First-principles data

* CuCsBr<sub>3</sub> in C222<sub>1</sub>, neutral v<sub>Cu</sub> center, supercell of 40 atoms: r2SCAN+D3(BJ) (remark: doubtful) cell spin magnetic moment 1 μ_B
* zinc-blende BP, Fe<sub>B</sub> center, on 1 of 27 sublattice sites: PBEsol+SOC cell spin magnetic moment 0.999 μ_B, largest on-site spin moment 0.640 μ_B, max. abs. orbital moment on a single atom 0.004 μ_B